Crystal & Case & Method & Remark & Energy of segregation to the TiN free surface created by fracture, from a substitutional site in bulk CuAl2 (negative if exothermic) [eV] \\
\hline
Co on the Al site at the CSL interface between Al-terminated θ-CuAl2(001) and TiN(001) & one solute atom per 0.72 nm², matched at 1:4 surface cells, rotated by 0°, TiN strained by 0.3% and 0.3% & DFT (r2SCAN) & not checked against measurements; an idealized interface, with no sites tried inside the TiN & 2.58 \\